At the scalar-relativistic r2SCAN level, the Ge–Ba pair (neutral atoms, isolated) (interaction energy as a fraction of the bare internuclear repulsion, lowest state identified) (remark: not checked against measurements) shows a screening function at r = 0.3 Å of 0.121, a screening function at r = 0.35 Å of 0.0960, a screening function at r = 0.4 Å of 0.0762, a screening function at r = 0.45 Å of 0.0602, a screening function at r = 0.5 Å of 0.0486 and a screening function at r = 0.6 Å of 0.0329.
According to HSE06 (partly with r2SCAN force constants) + T-matrix and Boltzmann transport, a vacancy on Si's site in 3C-SiC (F-43m) (charge +2, no free-carrier scattering) (remark: the same calculation in r2SCAN missed its lab check on dopants that give free carriers; the defect's scattering is probably a little low; may not be converged in the phonon mesh; the change in the bonds probably reaches beyond the atoms calculated; rough, as it's largely extrapolated to long waves; rough, as its electronic state depends on the k-points; a lower structure may have been missed; this charge state may not be the stable one) has a κ_lat(300 K) at a defect concentration of 1×10²¹ cm⁻³ of 58.7 W/(m·K).
At the r²SCAN level, an O atom (of a hydroxyl; neighbours Ga at 1.84 Å (which has 4 O), In at 2.13 Å (5 O); H at 1.055 Å; 1.05 Å from the defect) at an O vacancy holding two H (charge +2; as one H on metal and a hydroxyl; the missing O was bonded to 3 In; nearest metals In at 2.0 Å, In at 2.1 Å, In at 2.3 Å, Zn at 3.1 Å and In at 3.2 Å) in amorphous InGaZnO4 (remark: such values missed their lab check; a learned potential made the glass) shows a C_Q (e²qQ/h) of ¹⁷O of 5.66 MHz and an asymmetry ηQ of the quadrupole coupling tensor of 0.09.
According to r²SCAN, a freestanding NW (wire axis ∥ [110], D = 0.49 nm) of AlRu (No. 221) (modeled as a periodic Al3Ru3 cell of 6 atoms) (remark: this method missed its lab check on elements' work functions; partly reconstructed from the ideal cut; magnetic here, unlike the bulk, perhaps spuriously) has a work function of 4.17 eV.
At the harmonic transition-state theory on RPBE//rev-vdW-DF2 level, the splitting of surface-bound SiF3I into surface-bound SiF3 and one iodine adatom on the nickel/silicon-terminated (010) face of NiSi (b the shortest axis, c the longest) (remark: the reactant is unbound in this method, so this means little) shows a log₁₀ of the forward rate constant kf (s⁻¹) at 200 °C of 7.9, a log₁₀ of the forward rate constant kf (s⁻¹) at 300 °C of 8.6 and a log₁₀ of the forward rate constant kf (s⁻¹) at 400 °C of 9.2.
According to rev-vdW-DF2, the transfer of the trimethylenemethane ligand from adsorbed Ru(tmm)(CO)2 to the Ru(10-11) surface to leave adsorbed Ru(CO)2 (tmm: trimethylenemethane) (remark: this method missed its lab check) has an Ea from the adsorbed reactant of 0.77 eV.
At the PBEsol level, Ga0.75Sc0.25N, layered hexagonal, buckling suppressed by constraint, Al dopant on 16.7% of cation sites (stress-free, Ga28Sc12Al8N48 SQS supercell, one configuration) shows a unit-cell parameter a of 3.415 Å and a unit-cell edge c of 4.489 Å.
According to B2GP-PLYP-D3(BJ)//ωB97X-D3(BJ), the gas-phase dissociation Rh(MeCp)(C2H4)2 → Rh(C2H4)2 + MeCp (remark: not checked against measurements) has a bond cleavage energy at 0 K of 3.83 eV.
According to B2GP-PLYP-D3(BJ)//ωB97X-D3(BJ), gaseous WCl5⁻ (triplet, anion of: tungsten pentachloride) (remark: the singlet is spin-contaminated, so the true gap is probably about twice this) has a singlet energy relative to the triplet (without ZPE) of 0.34 eV.
At the CCSD(T)//ωB97X-D3(BJ) level, the gas-phase dissociative electron attachment e⁻ + P(NMe2)2 → P(NMe2)⁻ + NMe2 (remark: not checked against measurements) shows a thermodynamic threshold energy at 0 K of 2.12 eV.
According to B2GP-PLYP-D3(BJ)//ωB97X-D3(BJ), the gas-phase dissociative ionization e⁻ + BOI → BO⁺ + I + 2 e⁻ (remark: not checked against measurements) has a thermodynamic threshold energy at 0 K of 16.64 eV.
At the RPBE//r2SCAN+rVV10 level, the removal of one surface atom as CuBr2(g) on Br-adsorbed Cu(110) (θ = 5.6 Br/nm², initially adsorbate-free surface) (in-plane supercell area: 0.72 nm2) (remark: not checked against measurements; an upper bound) shows a ΔE_removal at the most favorable site found, with any ligands drawn from the surface of 3.03 eV.
At the ωB97X-D3(BJ) level, gaseous LaHCl2⁺ (doublet, cation of: dichlorohydridolanthanum) shows an energy of zero-point vibrations of 0.096 eV.
According to transition-state theory on r2SCAN+rVV10, the reaction [C2H2N3]* + Hf(NMe2)4 → NMe2* + [C2H2N3]Hf(NMe2)3 (Hf(NMe2)4 = tetrakis(dimethylamido)hafnium) at a full inhibitor layer of 1,2,4-triazole (bound by triazole + NH2* → C2H2N3* + NH3; 3.4 per nm²), less one molecule per cell, on amorphous Si3N4 with 4.3×10¹⁴ cm⁻² NH2 and 4.3×10¹⁴ cm⁻² NH (1.16 nm² surface unit cell, gas-phase pressure of 10 Pa) (remark: not checked against measurements; its edge-sharing tetrahedra may be unusually reactive; one patch of a glass that a learned potential made; the slab has a lower form; with estimated vibrations) has a log10(net TOF / s⁻¹) at 150 °C, without competing reactions of -13.9, a log10(net TOF / s⁻¹) at 250 °C, without competing reactions of -12.3 and a log10(net TOF / s⁻¹) at 350 °C, without competing reactions of -11.2.
According to transition-state theory on HSE06-D3(BJ)//r2SCAN+rVV10, the reaction Si2H6(g) → SiH3* + SiH3* (dissociative adsorption; the two halves go to the two atoms of one dimer) at whichever two nearby dimer atoms give the lowest path (bare Si and bare Si) on clean strained-Si (001) surface (2×1, +1.5% in-plane strain) (2.44 nm² simulation cell) (remark: r2SCAN+rVV10 missed its lab check on barriers; a lower path may exist) has a log rate (base 10, s⁻¹ per free site) with the gas at 1 Torr as the initial state, at 400 °C of 2.1, a log rate (base 10, s⁻¹ per free site) with the gas at 1 Torr as the initial state, at 600 °C of 2.1, a log rate (base 10, s⁻¹ per free site) with the gas at 1 Torr as the initial state, at 800 °C of 2.1, a log rate (base 10, s⁻¹ per free site) with the gas at 1 Torr as the initial state, at 1000 °C of 2.2, a common logarithm of the rate constant in s⁻¹ for the adsorbed reactant to cross the barrier at 400 °C of 8.0 and a common logarithm of the rate constant in s⁻¹ for the adsorbed reactant to cross the barrier at 600 °C of 9.0.
According to HSE06+rVV10 on r2SCAN+rVV10 geometries, one Zn atom on a substrate-free GaSe single layer with an isolated Se vacancy in the uppermost Se plane (remark: not checked against measurements; a trap on the path costs more to leave; from below, a trap on the path costs more to leave) has an Eb(top→bottom) through the sheet, referenced to the landing site of 1.28 eV and a ΔE‡ for upward passage through the sheet, relative to the landing site on the lower face of 1.13 eV.